DFT results

Within r2SCAN, Ba₂SrAl₂N₄ in Fmmm, No. 69 is found to have a formation enthalpy of -0.97 eV/atom. Within optB86b-vdW, YZn₂AlSe₅ in R3m, No. 160 is found to have a formation enthalpy of -1.00 eV/atom. Within r2SCAN+U, CrO in Cccm is found to have a formation enthalpy of -1.90 eV/atom. AgAuCF6 in P-1 was studied in r2SCAN+rVV10, where its formation enthalpy equals -1.54 eV/atom. In₃P in Cmc2₁, No. 36 (spin-paired calculation) was studied in r2SCAN+rVV10, where its formation enthalpy equals -0.13 eV/atom. MgV₂Se₄ in C2/m, No. 12 was studied in r2SCAN+rVV10, where its formation enthalpy equals -1.10 eV/atom. Within r2SCAN, Ti₅Mo₂ in R3̄m, No. 166 is found to have a formation enthalpy of -0.03 eV/atom. Within r2SCAN, MoIrAl₃ in P6̄2m, No. 189 is found to have a formation enthalpy of -0.51 eV/atom. Li₂CuFeRh₄O₉ in R3m, No. 160 was studied in r2SCAN+U, where its formation enthalpy equals -1.28 eV/atom. Within r2SCAN+rVV10, YSc₃Te₆ in Fdd2, No. 43 is found to have a formation enthalpy of -1.49 eV/atom. Ba₂WS₅ in P2₁/c, No. 14 was studied in r2SCAN+rVV10, where its formation enthalpy equals -1.54 eV/atom. WSb₂Se₅ in C2, No. 5 was studied in r2SCAN+rVV10, where its formation enthalpy equals -0.35 eV/atom. La₂NiMnO₆ (lanthanum nickel manganite) in C2, No. 5 was studied in r2SCAN+U, where its formation enthalpy equals -2.81 eV/atom. Within r2SCAN+U, MgVO₂ in Fd3̄m, No. 227 is found to have a formation enthalpy of -2.59 eV/atom. Within r2SCAN+rVV10, MnRu₂Se₅ in Cmc2₁, No. 36 is found to have a formation enthalpy of -0.44 eV/atom. Within r2SCAN+rVV10, CdIn₂SnBi₄ in I4̄2m, No. 121 is found to have a formation enthalpy of 0.02 eV/atom. CoGa₂Se₃ in P2₁/m, No. 11 was studied in r2SCAN+rVV10, where its formation enthalpy equals -0.44 eV/atom. Within r2SCAN, W₅Si₂ in I4/mmm, No. 139 is found to have a formation enthalpy of -0.13 eV/atom. Mn3SnB in Pm-3m was studied in r2SCAN, where its formation enthalpy equals -0.12 eV/atom. Within r2SCAN+U, CaFeRuO₄ in Pnma, No. 62 is found to have a formation enthalpy of -1.94 eV/atom. TlAuSe in Pnma, No. 62 was studied in optB86b-vdW, where its formation enthalpy equals -0.22 eV/atom. LaCrS3 in Pnma was studied in r2SCAN, where its formation enthalpy equals -1.80 eV/atom. Within r2SCAN+rVV10, Zn2SnSb2Te in R3m is found to have a formation enthalpy of -0.18 eV/atom. Within r2SCAN+U, MnScO3 in P63cm is found to have a formation enthalpy of -3.00 eV/atom.